DFT results

r²SCAN run on ordered Sr0.5Ca0.5Ag (Pmma, no. 51) finished: absorptive part of the interband relative permittivity at 0.5 eV = 43, absorptive part of the interband relative permittivity at 0.75 eV = 41, absorptive part of the interband relative permittivity at 1 eV = 24, absorptive part of the interband relative permittivity at 1.25 eV = 15, absorptive part of the interband relative permittivity at 1.5 eV = 12, absorptive part of the interband relative permittivity at 2 eV = 9.3